Q: What does r2SCAN meta-GGA give for rhombohedral WMg3O6 [R3]?
A: The net magnetic moment μ is 0.00 μ_B/atom.